Computed values

* cubic ordered CsHg0.5Zn0.5F3 (No. 225): r2SCAN shifted to the HSE06 gap refractive index at long wavelengths 1.64, electronic permittivity 2.70, refractive index at 589 nm 1.66, Abbe number 45, onset of direct absorption at 1 per μm 4.98 eV, computed onset above band gap 1.22 eV
* orthorhombic AgNpTiS4 (No. 74): DFT-r2SCAN nearest neighbours (Ti–S) 2.45 Å, nearest neighbours (Ag–S) 2.55 Å, nearest neighbours (Np–S) 2.72 Å
* tetragonal La12AgIn3 (No. 123): DFT-r2SCAN nearest neighbours (La–Ag) 3.51 Å, nearest neighbours (La–La) 3.51 Å, nearest neighbours (La–In) 3.56 Å
* monoclinic MgH2Cl2 (No. 12): r2SCAN+rVV10 electron mass (at 2° from c) 0.90 m_e, electron mass (across that direction) 0.39 m_e
* rhombohedral Rb4RuH6 (No. 167): DFT-HSE06 computed band gap 1.66 eV
* rhombohedral MnZr(BO3)2 (No. 148): r2SCAN + SOC magnetic anisotropy constant 0.016 MJ/m³, magnetic anisotropy energy 0.010 meV per magnetic atom
* orthorhombic Na4P3 (No. 63): DFT-r2SCAN interband ε2 (0.5 eV) 0.92, interband ε2 (0.75 eV) 0.36, interband ε2 (1 eV) 1.0, interband ε2 (1.25 eV) 1.0, interband ε2 (1.5 eV) 3.4, interband ε2 (2 eV) 2.1
* Ca2Cu3GaAl4 (P-4m2): DFT-r2SCAN permittivity at 633 nm (ε1) -7.3, permittivity at 633 nm (ε2) 14